DFT results

α-cristobalite SiO₂(101) surface with 4.9 single silanol groups per nm², N atom (in C8H18MoN2; bonded to C and Mo; accepting an H bond from O; one of 2 alike) of the adsorbed product of the step O-Mo(NtBu)2(NMe2)* + H → O-Mo(NtBu)2* + HNMe2 (earlier: Mo(NtBu)2(NMe2)2 binds at O-H and loses NMe2 as HNMe2), surface coverage 0.61 nm⁻²; PBEsol ΔSCF on r²SCAN+rVV10 geometries (remark: not checked against measurements; the product may have lower forms); core-level N 1s binding-energy shift (relative to N bonded to C and Mo in gaseous Mo(NtBu)2(NMe2)2): 0.77 eV